Computed values

We ran r²SCAN+rVV10 on Sr3LaY2Te6 [C2/m, No. 12] and found that its DOS at E_F is 0.45 per eV per atom.